{"formula": "Mg2OSe", "sg": "Pmmn, No. 59", "case": "point defect v_{O}", "xc": "r2SCAN with HSE06 band edges", "remark": "further charges may be stable", "number of singly occupied orbitals in the +2 charge state": 0.00, "number of singly occupied orbitals in the +1 charge state": 1, "number of singly occupied orbitals in the 0 charge state": 0.00}
{"formula": "ordered MgSiAs1.5P0.5", "sg": "C2, No. 5", "case": "point defect Nb_{Si}", "xc": "r2SCAN with HSE06 band edges", "number of singly occupied orbitals in the +1 charge state": 0.00, "number of singly occupied orbitals in the 0 charge state": 1, "number of singly occupied orbitals in the -1 charge state": 2}
{"formula": "ordered AgGaTe0.5S1.5", "sg": "C2, No. 5", "case": "point defect v_{Ga}", "xc": "r2SCAN with HSE06 band edges", "number of singly occupied orbitals in the +1 charge state": 0.00, "number of singly occupied orbitals in the 0 charge state": 1, "number of singly occupied orbitals in the -1 charge state": 0.00, "number of singly occupied orbitals in the -2 charge state": 1, "number of singly occupied orbitals in the -3 charge state": 0.00}
{"formula": "AgCuCdSiS4", "sg": "I-4", "case": "Ag on Cd's site", "xc": "r2SCAN with HSE06 band edges", "number of singly occupied orbitals in the 0 charge state": 1, "number of singly occupied orbitals in the -1 charge state": 0.00}